First-principles data

Formula  Space group  Case  Method  Remark  Result
a 3-atom Sn cluster on Ag(111)  -  unreacted with the surface  DFT-PBEsol  the same calculation in r2SCAN+rVV10 missed its lab check  E(heaped or upright) − E(flat-lying) 1.19 eV
2H-AlN  -  S atom occupying a N lattice site next to a C atom occupying a N lattice site, charge +1, spin 1/2, about Cs symmetry, nucleus: Al with 3 N at 1.87 to 1.89 Å and 1 C at 2.03 Å, 2.03 Å from the atom with the most spin  r²SCAN on HSE06 geometries  -  e²qQ/h of ²⁷Al 8.70 MHz; N↑ − N↓ in the atom's Voronoi cell 0.067 electrons
surface-hydroxylated m-HfO₂(-111) (2.3 OH_t and 2.3 OH_br per nm²)  -  surface Hf atom (bonded to 6 O, and to O of the adsorbate; 1.7 Å below the adsorbate-free surface's top heavy atom) beside the adsorbed product of the step O-H* + O-Hf(OtBu)3* → (O)2Hf(OtBu)2* + tBuOH (earlier: Hf(OtBu)4 binds at O-H and loses OtBu as tBuOH), at a coverage of 0.76/nm²  HSE06 ΔSCF on r²SCAN+rVV10 geometries  its lab check passed, but had no case like this; its calibration, in a metal, may not carry over; the product may have lower forms; less sure for a transition metal in a compound  Hf 4f7/2 binding energy (referenced to the vacuum level of the adsorbate-free surface, calibrated to one measured line) 21.62 eV
first transition state encountered when HF and H₃O⁺ jointly cleave the Sn-O bond of Sn(OH)-OSnOH (a cluster representing SnO) in aqueous solution  -  3 further explicit waters, etchant at 1 mol/L, its parts already together, a path on which the metal first binds the new group; at this point: Sn-F forms  ωB97M-V/SMD//B3LYP-D4  -  Wiberg bond index of the Sn–O bond to the leaving group 0.53; IAO partial charge of the central Sn 1.21 e; IAO atomic charge on the departing O atom -0.87 e; bond order (Wiberg) of the nascent Sn–F bond 0.08
amorphous In-Ga-Zn-O (In:Ga:Zn = 2:1:3)  -  O atom (bonded to 1 In, 1 Ga and 1 Zn at 1.84 to 2.08 Å), melt-quench model no. 5, without defects  HSE06 on r²SCAN geometries  such values missed their lab check; a learned potential made the glass  ¹⁷O quadrupole coupling constant (C_Q) 5.10 MHz
rutile MgF₂  -  Bi atom occupying a Mg lattice site, using elemental reference phases for the atomic chemical potentials  r²SCAN with HSE06 band edges  not checked against measurements  formation energy with the Fermi level at midgap 5.90 eV; favored charge state for the Fermi level at the gap center 1 e
α-quartz SiO₂  -  S atom occupying an O lattice site next to a F atom occupying an O lattice site, charge 0, spin 1/2, about C1 symmetry, nucleus: O with 2 Si at 1.62 Å, 3.3 Å from the atom with the most spin  DFT-HSE06  this charge is never the stable one  integrated p spin density inside the atomic PAW sphere 0.004 electrons
bare CoSi2(111), ending in a Si-Co-Si trilayer  -  surface Co atom (bonded to 7 Si, and to N of the adsorbate; 0.4 Å below the adsorbate-free surface's top heavy atom) beside intact adsorbed benzotriazole, coverage 0.91 per nm²  r²SCAN ΔSCF on r²SCAN+rVV10 geometries  its lab check passed, but had no case like this  Co 2p3/2 chemical shift referenced to the substrate's own Co 2p3/2 line 0.06 eV; Co 2p3/2 core-level shift excluding final-state screening, relative to the same line of the substrate 0.27 eV; final-state term of ΔE_B(Co 2p3/2) relative to the substrate peak -0.21 eV
ZrSiO₄  No. 141  Ba atom occupying a Zr lattice site  DFT-HSE06  the host's gap may be too narrow  transition level ε(0/−) measured from the VBM 0.85 eV; transition level ε(0/−) measured down from the CBM 5.61 eV; transition level ε(−/2−) measured from the VBM 1.18 eV; transition level ε(−/2−) measured down from the CBM 5.27 eV
monoclinic ZrO₂  -  Pd atom occupying a Zr lattice site, charge +2, spin 1, about C1 symmetry, nucleus: Zr with 7 O at 2.03 to 2.33 Å, 2.33 Å from the atom with the most spin  DD-PBE0 on HSE06 geometries  a lower, rearranged state exists  N↑ − N↓ in the atom's Voronoi cell -0.021 electrons
amorphous Ga-Zn oxide (Ga:Zn = 2:1)  -  Ga atom (bonded to 4 O; 2.55 Å from the defect) at interstitial H (charge -1; as H on metal; nearest metals Ga at 1.6 Å, Ga at 2.5 Å, Ga at 2.9 Å, Ga at 3.0 Å and Ga at 3.2 Å)  DFT-r2SCAN  not checked against measurements; a learned potential made the glass; usually not the lowest form at this charge; without the cell's charged background, about 0.2 eV higher per unit of positive charge; with the core hole its sign may differ  initial-state gallium 1s core-electron binding energy minus its mean value in the film without defects -0.25 eV; Ga 1s binding energy shift without final-state effects, relative to the same atom in the absence of the defect -0.15 eV
Ru(PF3)5 adsorbed on Ru(0001) precovered with 1.9 PF3 per nm²  -  1.59 nm² cell  rev-vdW-DF2  -  largest Ru-P bond length inside the adsorbate 2.26 Å; largest F-P bond length inside the adsorbate 1.59 Å
reaction Mo(CH2CHCH2)Cp(CO)2* → Mo(CH2CHCH2)Cp(CO)* + CO* on Mo(110) precovered with 9.1 CO per nm²  -  in-plane cell area 1.75 nm²  harmonic transition-state theory on optB88-vdW//rev-vdW-DF2  the same calculation in rev-vdW-DF2 missed its lab check on clean surfaces' barriers; may be too fast, as any rise to the separated fragments isn't counted  decadic logarithm of the forward rate coefficient in s⁻¹ at 200 °C -4.4; decadic logarithm of the forward rate coefficient in s⁻¹ at 300 °C -1.3; decadic logarithm of the forward rate coefficient in s⁻¹ at 400 °C 1.0
amorphous In-Ga oxide (In:Ga = 1:2)  -  O atom (neighbours Ga at 1.87 Å (which has 5 O), Ga at 2.06 Å (5 O), In at 2.24 Å (5 O), In at 2.51 Å (6 O)), defect-free, quenched sample 5, 1 eV broadening, energy scale calibrated to ZnO's measured peak  r²SCAN with half a core hole  such values missed their lab check; a learned potential made the glass  X-ray absorption onset E_onset at the O K edge (0.25 Mb criterion) 532.19 eV; absorption-weighted mean photon energy ⟨E⟩ at the O K edge from 528 to 548 eV 538.62 eV; O K-edge absorption peak energy (single peak) 536.1 eV
O-vacancy center plus extra N in the near-interface region of the GeO₂/Ge(001) structure  -  in the amorphous GeO₂, 0.4 Å away from interface 1  DFT-r2SCAN  one site in one model; one charge is only metastable; the same calculation in HSE06 missed its lab check  E_t − E_v (+1/0), Ge -0.22 eV; E_t − E_v (+1/-1), Ge -0.17 eV; E_t − E_v (0/-1), Ge -0.11 eV
Cl-covered Si(001)-2×1  -  band of the Ge-Si stretch of Si bonded to three Cl and Ge (mixed with the symmetric Si-Cl stretch of Cl bonded to Si; skeletal bend at Si bonded to three Cl and Ge; one mode per cell) at the reacting site after the step SiCl2(g) + Cl* → SiCl3* (at a surface Ge atom next to Ge), 2.4 nm² cell  DFT-PBEsol  not checked against measurements; the product may have lower forms; rough, from few k-points  infrared band strength per cell, summed over the two in-plane axes 3.7 km/mol
4H-SiC  -  N atom occupying a C lattice site next to a Mg atom occupying a Si lattice site, 4H polytype, charge +1, spin 1, on the hexagonal site of C and the quasi-cubic site of Si, about Cs symmetry, nucleus: Si with 4 C at 1.85 to 1.88 Å, 1.85 Å from the atom with the most spin, mean of 2 alike, the lower in isotropic coupling's size of 2 such  PBEsol on HSE06 geometries  the isotropic part lacks core polarization  isotropic hyperfine interaction with the ²⁹Si nucleus 6.96 MHz; b(²⁹Si) (A∥ = a + 2b) -0.46 MHz
corundum (Al₂O₃)  -  Ga atom occupying an Al lattice site next to a C atom occupying an O lattice site, charge +1, spin 1/2, about C1 symmetry, nucleus: Al with 5 O at 1.87 to 2.01 Å and 1 C at 1.94 Å, 1.94 Å from the atom with the most spin  r²SCAN on HSE06 geometries  this charge is never the stable one; the isotropic part lacks core polarization  isotropic ²⁷Al HFCC -35.5 MHz; ²⁷Al anisotropic hyperfine constant b (A∥ = a + 2b) 0.74 MHz
amorphous In-Ga-Zn-O (In:Ga:Zn = 3:1:1)  -  O atom (bonded to 4 In; 3.56 Å from the defect) at an O vacancy (charge 0; the missing O was bonded to 1 In and 2 Ga; nearest metals In at 1.5 Å, Ga at 1.6 Å, Ga at 2.4 Å, Zn at 2.7 Å and In at 3.4 Å)  DFT-r2SCAN  not checked against measurements; a learned potential made the glass; with the core hole its sign may differ  initial-state oxygen 1s core-electron binding energy minus its mean value in the film without defects 0.33 eV; O 1s binding energy shift without final-state effects, relative to the same atom in the absence of the defect 0.17 eV
strontium- and tin-codoped wurtzite GaN, with 8.33% and 8.33% of cation sites occupied, respectively  -  no applied stress, one SQS realization with cell contents Ga₄₀Sr₄Sn₄N₄₈  DFT-r2SCAN  not checked against measurements  thickness coupling coefficient kt² 1.5 %
CoSi  P213  free-standing 0.62 nm thick (110) film, 12 atomic layers, both faces Si-terminated and cut 0.58 Å above the next Co/Si layer, with 3.7 O atoms/nm² adsorbed in an ordered layer on the top face, 300 K, current along [1-10]  PBEsol on rescaled r²SCAN geometries  not checked against measurements; functionals differ widely on its moments  G_ball/W (ΔE_F = -0.2 eV) 1.86 G₀/nm; G_ball/W (ΔE_F = -0.1 eV) 2.15 G₀/nm; G_ball/W (ΔE_F = +0.1 eV) 3.36 G₀/nm; G_ball/W (ΔE_F = +0.2 eV) 3.71 G₀/nm
W(CH₃)₆ on silicon-terminated tetragonal WSi₂(112) with a pre-existing CH₃ coverage of 4.8 per nm²  -  in-plane cell area 1.24 nm²  r²SCAN+rVV10//rev-vdW-DF2  the same calculation in rev-vdW-DF2 missed its lab check on clean surfaces  binding energy to the surface (negative if bound) -0.39 eV; change in E_ads with respect to the pristine surface (positive = less strongly bound) 0.22 eV
Ge  No. 227  C_i at the 90° Shockley partial, Burgers vector 1/6⟨112⟩, line along ⟨110⟩, glide plane (111), core structure: glide set, with the double-period reconstruction, one defect per 16.1 Å of line  DFT-r2SCAN  not checked against measurements  bulk defect level (+1/0) above E_v 0.17 eV
Zn₂SiO₄ (amorphous)  -  reaction Zn-O + H2 → Zn-H + H-O of one molecule with one Zn-O bond, single representative site, r(Zn–O) = 1.87 Å, 4 O on the attacked Zn, 1 Si + 2 Zn on the leaving O, angles to the bond 111°/127°  transition-state theory on r²SCAN+rVV10  not checked against measurements; a learned potential made the glass; reducing the cations instead may be far more favourable; no tunnelling or back reaction  log10(A/s⁻¹) at 25 °C (ZPE term included in A) 12.5; log10(A/s⁻¹) at 400 °C (ZPE term included in A) 12.2; log10(A/s⁻¹) at 900 °C (ZPE term included in A) 12.0
reaction Cu(hfac)2(g) + 2 Al(CH3)3(g) → Cu(s) + 2 Al(hfac)(CH3)2(g) + 2 CH3(g)  -  hfac: hexafluoroacetylacetonate  RPBE//rev-vdW-DF2  this method missed its lab check, putting depositions too far uphill  reaction energy without zero-point or thermal corrections -1.02 eV; free energy of reaction, ΔG_r, at 200 °C and a partial pressure of 1 bar for each gas -1.70 eV; free energy of reaction, ΔG_r, at 300 °C and a partial pressure of 1 bar for each gas -1.82 eV; free energy of reaction, ΔG_r, at 400 °C and a partial pressure of 1 bar for each gas -1.94 eV
HfZrO4  P-1  Cd on Zr's site, an ordered alloy  DFT-HSE06  this charge state isn't settled  nearest-neighbour Cd–O distance, charge state +2 2.12 Å; Δr(Cd) from the lattice site, q = +2 0.26 Å
amorphous In-Zn mixed oxide with a molar In-to-Zn ratio of 1:3  -  Zn atom (bonded to 4 O; 3.87 Å from the defect) at an O vacancy (charge 0; the missing O was bonded to 1 In and 3 Zn; nearest metals In at 1.7 Å, Zn at 1.8 Å, Zn at 2.1 Å, Zn at 2.5 Å and In at 3.3 Å)  LAK on r²SCAN geometries  such values missed their lab check; a learned potential made the glass; it may ionize in a larger cell; the sign means little, as η is near 1  ⁶⁷Zn quadrupolar coupling constant C_Q 26.4 MHz
V_Si near the interface of SiO₂ on polar 4H-SiC surfaces (interface model 3)  -  SiO₂/4H-SiC(0001) (Si face) interface 1, site in the 4H-SiC 3.2 Å from the interface, 4 C neighbours  DFT-HSE06  one site in one model; the defect moves or rebonds away from this site; a broken-symmetry spin state; this method missed its lab check  vertical charge transition level (charge +1 to 0) above the valence-band maximum of 4H-SiC 2.31 eV; relaxation energy after the vertical transition from charge +1 to 0 0.52 eV; vertical charge transition level (charge 0 to +1) above the valence-band maximum of 4H-SiC 1.33 eV; relaxation energy after the vertical transition from charge 0 to +1 0.47 eV; mass-weighted structural difference between the equilibrium geometries in charge states +1 and 0 2.3 amu^½ Å
reaction Ir(hfac)(CO)2* + O* → Ir(CO)2* + CF3C(O)2CHC(CF3)O* on Ir(211) precovered with 5.5 O per nm²  -  1.82 nm² cell, hfac: hexafluoroacetylacetonate  harmonic transition-state theory on optB88-vdW//rev-vdW-DF2  the same calculation in rev-vdW-DF2 missed its lab check on clean surfaces' barriers; the layer rearranges into a higher form than its reference, and a lower one may exist; the barrier may be too high, as the path starts above the reactants' lowest state; the search may have missed a lower arrangement of the layer; the barrier may be too low, as DFT didn't follow the whole path; DFT didn't follow the whole path; may be too fast, as any rise to the separated fragments isn't counted  log₁₀(k_1/s⁻¹), forward step, per site with θ = 1 for each adsorbed reactant, T = 200 °C 1.2; log₁₀(k_1/s⁻¹), forward step, per site with θ = 1 for each adsorbed reactant, T = 300 °C 3.4; log₁₀(k_1/s⁻¹), forward step, per site with θ = 1 for each adsorbed reactant, T = 400 °C 4.9
amorphous In-Ga-Zn-O (In:Ga:Zn = 3:1:2)  -  In atom (neighbours O at 2.13, 2.20, 2.23 and 2.27 Å; H at 1.79 Å; nearest metal Ga at 2.97 Å; 1.79 Å from the defect) at an O vacancy with one H 2.7 Å away (charge 0; as H on metal; the missing O was bonded to 1 In, 1 Ga and 2 Zn; the metals nearest to the vacant site are Ga at 1.7 Å, In at 2.0 Å, Zn at 2.8 Å, Zn at 3.0 Å and Zn at 3.0 Å)  DFT-r2SCAN  not checked against measurements; a learned potential made the glass; it may ionize in a larger cell; this method's Ga and In couplings were 30 to 70% too small in two measured radicals; the isotropic part lacks core polarization; this form is never the stable one in HSE06  isotropic hyperfine constant A_iso of ¹¹⁵In 393 MHz; ¹¹⁵In hyperfine coupling tensor principal component (smallest in magnitude) 327 MHz; A_mid(¹¹⁵In) (hyperfine principal value of intermediate magnitude) 333 MHz; ¹¹⁵In hyperfine coupling tensor principal component (largest in magnitude) 517 MHz
GaAl3P4  P-43m  Cr on Ga's site, an ordered alloy, in the growth that favours it most, with chemical potentials relative to the elements of -1.01 eV for Cr and -0.91 eV for Ga  r²SCAN with HSE06 band edges  not checked against measurements  formation energy (charge +1, Fermi level at VBM) 0.93 eV; formation energy (charge 0, Fermi level at VBM) 1.64 eV; formation energy (charge -1, Fermi level at VBM) 3.16 eV; formation energy (charge -2, Fermi level at VBM) 5.38 eV; formation energy with the Fermi level at midgap 1.64 eV
fluorinated In₂O₃(111) surface of the bixbyite phase at a F coverage of 3.4 nm⁻²  -  ligand transfer F* + SiCl4 → Cl* + SiFCl3, which hands Cl to a top In atom (originally bonded to 3 O and 3 F), surface area of 1.78 nm² per cell  ωB97M-V//r²SCAN+rVV10  r2SCAN+rVV10 missed its lab check on barriers; the reagent may bind far more strongly at the surface's O  ΔE‡ relative to the adsorbed state 0.76 eV; max_(i<j) (E_j − E_i) along the reaction path, including desorption 0.76 eV